## Cl₂Fr₄O(100) in I4/mmm, slab thickness = 11.6 Å
HISS results
remark: doubtful: it includes the strain energy of another functional's geometry
γ_surf: 0.06 J m-2

## CCaNNi(100) in P4/nmm, slab thickness = 8.6 Å
DFT-r2SCAN results
electronic density of states near the Fermi level (within about 0.2 eV): 0.422 states/eV per atom

## B₂CaH₁₃N₃ in P2₁/c, C replacing N (site 3 of 3), 1/12 substitution
r2SCAN+D3(BJ) results
remark: doubtful: two programs disagree under rVV10
maximum site-projected spin moment: 0.211 Bohr magnetons

## PdRu₄Ti₅ in P4/mmm
DFT-PBEsol results
second-order elastic constant C33: 297.2 GPa
second-order elastic constant C44: 83.78 GPa
Poisson's ratio (Voigt–Reuss–Hill average): 0.322
longitudinal wave speed c_L in a polycrystal: 6.214 km/s
v_t (polycrystal): 3.184 km/s
Debye temperature from elastic constants: 436.9 K

## Al₆IrNb₄Rh in P3̄m1
DFT (LDA) results
remark: doubtful: it includes the strain energy of another functional's geometry
formation energy per atom: -0.60 eV/atom

## Al₂CaO₄ in P2₁/m, Pb replacing Ca, 1/4 substitution
DFT-HSE06 results
energy of substitution: 5.17 eV

## Sc₅SiTe₄ in I4/m
DFT-PBEsol results
bulk modulus B_0: 70 GPa

## IrInO4 in I41md, neutral In vacancy, 24-atom cell
vdW-DF-cx results
electronic density of states near the Fermi level (within about 0.4 eV): 0.609 states/eV per atom

## tetragonal S₂Si in I4̄2d, Ge replacing Si, 1/16 substitution
rev-vdW-DF2 results
remark: doubtful: it includes the strain energy of another functional's geometry
energy of substitution: 1.00 eV

## AlB2SbAs2 in Cm
DFT-HSE06 results
remark: doubtful: it relaxed to a cell whose proportions differ from the given one's by over 8%
theoretical E_gap: 0.00 eV

## SSe₄Sr₅(100) in I4/mmm, slab thickness = 8.7 Å
DFT (LDA) results
remark: doubtful: it includes the strain energy of another functional's geometry
γ_surf: 0.85 J m-2

## InMo₃S₃ in P6₃/m, neutral Mo-on-In antisite, 28-atom supercell
PBE0-1/3 results
total magnetic moment per cell: 5 Bohr magnetons
maximum site-projected spin moment: 3.139 Bohr magnetons